Simulation summary

1. BaSrIrNiO6 (F-43m, #216): rev-vdW-DF2+SOC (remark: doubtful: it includes the strain energy of another functional's geometry) formation energy referenced to the Fm-3m phases of Ba2IrNiO6 and Sr2IrNiO6 -14.94 meV atom⁻¹